DFT results

At the r2SCAN, harmonic level, Fe3CoSi4 (P3) shows a lowest Γ-point optical phonon frequency (r2SCAN, negative if imaginary) of -187 cm^-1, an ω_max(Γ) (r2SCAN, no LO-TO splitting) of 469 cm^-1, a lowest wavenumber of the cell-doubling phonons calculated with r2SCAN (negative if imaginary) of -197 cm^-1, a wavenumber of the largest imaginary mode at the r²SCAN level (written as negative, 0 if absent) of -197 cm^-1 and a highest phonon frequency calculated with r2SCAN of 475 cm^-1.

According to r2SCAN+rVV10, the (110) face of Cs₂SnCl₄ (I4/mmm) has a surface energy σ of 0.11 J/m².

At the r2SCAN level, Rb₄Pt₃S₅ (Fmmm) shows an incompressibility of 32 GPa.

According to r2SCAN, SrMgIr₂O₆ (P3̄1m) has a site magnetic moment (max.) of 0.50 Bohr magnetons, a net magnetization of 0.00 T and an E(lowest non-FM order) − E(FM) of -7 meV per magnetic atom.

According to r2SCAN, TiVB₂ (Amm2) has a ρ of 5.14 g/cm³, a decomposition energy ΔE_d (compound minus competing phases) of 17 meV per atom, an E_coh per atom of 6.33 eV per atom and an electronic DOS g(E_F) of 0.47 per eV per atom.

According to PBEsol, Sc₂TiB₄N (R3̄m) has an incompressibility of 223 GPa.

According to r2SCAN, MgTiN₂ (R3̄m) has a cell volume per atom of 9.8 Å3/atom.

According to r2SCAN, quasi-harmonic to first order, PtGeO₄ (P2/m) has a direction-averaged linear expansion coefficient α_L(300 K) computed with the r2SCAN functional of 5.0 10⁻⁶/K, a linear thermal expansivity α averaged from 300 K to 1000 K using the r2SCAN meta-GGA of 6.6 10⁻⁶/K, a mode-averaged Grüneisen parameter at room temperature calculated with the r²SCAN functional of 1.26 and a (∂P/∂T)_V at room temperature (r2SCAN) of 3.61 MPa/K.

According to r2SCAN, La2SiAs (Cmcm) has a line resistivity at 8 nm linewidth and 300 K (square cross-section, r2SCAN with any spin-orbit coupling correction) of 65.7 μΩ-cm, a Drude transport lifetime τ_tr at room temperature of 13.0 fs, a phonon-limited resistivity at 77 K from the Ziman formula (r2SCAN, including any spin-orbit correction) of 10.75 μΩ-cm, an unscreened plasma frequency ω_p from the r²SCAN functional of 2.34 eV, a temperature coefficient of the phonon-limited resistivity at room temperature (r2SCAN, with any spin-orbit correction) of 0.363 % per K and a ρ_max/ρ_min over directions (r2SCAN, SOC-corrected where applicable) of 2.59.

At the PET-OMAD, anharmonic (SCPH), on a structure that the potential relaxed and DFT didn't level, CaCd(CN₂)₂ (R3̄m) (temperature: 300) shows a MLIP-based SCPH lowest static phonon frequency of the superlattice at room temperature of 23 cm^-1, a lowest static phonon frequency among unit-cell-doubling modes at room temperature from SCPH using a machine-learning interatomic potential of 23 cm^-1, a static SCPH frequency of the lowest zone-center optical mode (when polar) at room temperature using an MLIP of 41 cm^-1, a lattice anharmonicity σ for thermal plus zero-point displacements at room temperature by SCPH with a machine-learning force field of 0.25, a vibrational free energy F_vib at room temperature (SCPH, ML potential) of 67.6 meV per atom and a lowest temperature of dynamical stability from SCPH with an MLIP of 0.0 K.

At the r2SCAN level, Na3LiMg4Al2(PO4)6 (Cc) shows a ρ of 3.39 g/cm³ and an E_coh per atom of 5.40 eV per atom.

At the r2SCAN level, Li₅Cu₁₂Al₁₂ (I4̄3m) shows a cell volume per atom of 13.5 Å3/atom.

At the r2SCAN+rVV10 level, CuZnAuSiTe₄ (I4̄) (temperature: 300) shows a max. principal κ_L (300 K, BTE, r2SCAN) of 1.71 W/(m·K), a direction-averaged phonon thermal conductivity of the isotopically pure crystal at room temperature from the Boltzmann transport equation with r2SCAN of 1.59 W/(m·K), a proportion of heat-carrying phonon scattering due to four-phonon interactions in an r2SCAN BTE calculation at room temperature of 24.7 %, a κ-weighted median phonon MFP (r2SCAN, BTE, 300 K) of 37.4 nm, a κ_L along a at room temperature (BTE, r2SCAN) of 1.71 W/(m·K) and a lattice thermal conductivity along the b axis at room temperature (BTE, r2SCAN) of 1.71 W/(m·K).

At the r2SCAN level, TaCoSi (F-43m) shows a r2SCAN high-frequency relative permittivity of 17.98.

According to derived from AMSET without the carriers' screening of phonons (r2SCAN's bands fitted to HSE06's, with spin-orbit coupling), and from the phonons' Boltzmann equation (r2SCAN), sulvanite-type copper vanadium telluride (temperature: 300) has a peak n-type ZT at 600 K with the lattice thermal conductivity scaled from 300 K of 0.71.

According to Boltzmann equation in r2SCAN, YFe₃RhAs₁₂ (P2₁/m) has a ratio of coherence conductivity κ_c to total lattice thermal conductivity κ_L at room temperature (BTE with the r2SCAN functional) of 19.01 %, a κ_L,max/κ_L,min at room temperature (r2SCAN, BTE) of 1.14, a smallest principal value of the lattice thermal conductivity tensor at room temperature from the Boltzmann transport equation with r²SCAN of 1.72 W/(m·K), a r2SCAN Boltzmann-equation mean phonon linewidth relative to frequency at room temperature of 1.60 % and a lattice thermal conductivity (κ_xx + κ_yy + κ_zz)/3 at room temperature in r2SCAN of 1.86 W/(m·K).

At the r2SCAN+rVV10 level, the (010) surface of Rh3IrS6 (P-1) shows a surface energy σ of 1.55 J/m².

According to HSEsol, MnCrVO₆ (P4̄2₁m) has a computed band gap E_g of 1.41 eV.

According to r2SCAN, AgScGeSe₃ (R3m) has a ρ of 5.36 g/cm³, a decomposition energy ΔE_d (compound minus competing phases) of 58 meV per atom and an E_coh per atom of 3.95 eV per atom.

At the r2SCAN with independent particles and HSE06's gap level, Ti9Sn4O26 (C2/m) (gap: HSE06, wavelength: 589, thickness: 500) shows a polarization anisotropy of the absorption onset of 0.15 eV, an abs. coeff. (589 nm) of 0.00 per μm, a theoretical maximum solar cell efficiency for a film 500 nm thick of 0.0 %, an ε_∞ (IPA) of 4.63 and a reciprocal dispersive power of 22.6.

According to phonons alone in r2SCAN, at 300 K, TiNbC2 (R-3m) (spin-orbit: if heavy) has a ρ_ph(300 K) of 18.84 μΩ-cm and an electron MFP at room temperature (r²SCAN, incl. SOC correction if any) of 5.6 nm.

According to Slack's formula on r2SCAN+rVV10's elastic constants, ScSiSe₃ (P3̄1m) has a phonon thermal conductivity at room temperature (Slack model) of 2.2 W/(m·K).

According to r2SCAN, SrCaCoN2 (C2/m) has a site magnetic moment (max.) of 1.63 Bohr magnetons, a net magnetization of 0.00 T and an E(lowest non-FM order) − E(FM) of -177 meV per magnetic atom.

At the r2SCAN level, ThSi2-type yttrium disilicide (I4₁/amd) shows a formation energy per atom of -0.57 eV per atom.

According to r2SCAN, Li₃Sc₇Ge₄Mo₁₂S₄₂ (P1) has a ρ of 3.63 g/cm³, a decomposition energy ΔE_d (compound minus competing phases) of 41 meV per atom and an E_coh per atom of 4.74 eV per atom.

According to r2SCAN, Zr₆N₅ (C2/m) has a modulus of elasticity in shear of 124 GPa and a Young's modulus of 315 GPa.

At the r2SCAN level, Na7CN2 (C2/m) shows a cell volume per atom of 24.6 Å3/atom.

At the r2SCAN level, the (100) face of CuAlSi₂As₄ (I4̄) shows a surface energy σ of 0.92 J/m².

At the anisotropic Eliashberg theory in r2SCAN level, Zr₃Rh₂IrIn₃ (P6̄) shows a Tc within anisotropic Migdal-Eliashberg theory at the r2SCAN level of 3.1 K.

At the Boltzmann equation in PET-OMat, on a structure that the potential relaxed and DFT didn't level, Co₃Mn₇O₁₁ (P2₁) (temperature: 300) shows a BTE-calculated κ_latt in the direction of easiest heat flow at room temperature (ML interatomic potential) of 3.17 W/(m·K), a min. principal κ_L (300 K, BTE, MLIP) of 2.12 W/(m·K), an anisotropy factor κ_lat(max)/κ_lat(min) at room temperature from the BTE with MLIP force constants of 1.50, an average phonon linewidth as a percentage of frequency at room temperature from a BTE calculation with a machine learning potential (MLP) of 3.19 %, a coherence fraction κ_C/κ_L at room temperature (MLIP, BTE) of 24.55 % and a MLIP-BTE ratio of four-phonon to total scattering for heat-conducting modes at room temperature of 11.1 %.

According to r2SCAN, Cu₂Ge (Pnma) has a cell volume per atom of 13.2 Å3/atom.

At the r2SCAN level, MgSnVO₃F₃ (Pmn2₁) shows a computed band gap E_g of 0.48 eV.